We ran r2SCAN+rVV10 on a C atom (bonded to 2 F, and to O and Hf of the surface) of intact adsorbed CF2 on amorphous HfO2 with 6.7 OH per nm² (coverage 0.84 per nm²) (remark: one small patch, and a learned potential made the glass; partly dissociated, with a bond stretched by over 18%; at best metastable, as a reacted form is lower; a bond of the surface opens) and found that its smallest bonded C–F distance is 1.36 angstrom, its longest C–F bond is 1.54 angstrom, its carbon–oxygen bond distance to the surface is 1.35 angstrom, its carbon–hafnium bond distance to the surface is 2.34 angstrom and its height above the topmost non-hydrogen atom of the adsorbate-free surface is -1.9 angstrom.